Calculated properties

With PET-OMat-S (machine-learned potential), we obtain for ordered W0.75Mo0.25O3 in P4/mmm ((110) plane strained biaxially by +2%) an E_strain of 14.18 meV/atom and a half-trace of the in-plane stress tensor (compression negative) of 7.631 GPa. With PBE, we obtain for O6SnSrTi2 in P4/mmm (remark: doubtful) a directionally averaged hole effective mass (harmonic mean) of 0.842 m0. Calculations on Si4Ge3Sn in Pm (-1% biaxial strain in the (001) plane) with HSE06 yield a calculated smallest direct gap of 0.594 eV. Calculations on MgO3Zn2 in P3m1 ((10-10) plane strained biaxially by +3%, remaining dimensions unchanged) with PET-OMat-S+D3(BJ) (machine-learned potential) yield an E_strain of 18.13 meV/atom and a half-trace of the in-plane stress tensor (compression negative) of 7.641 GPa.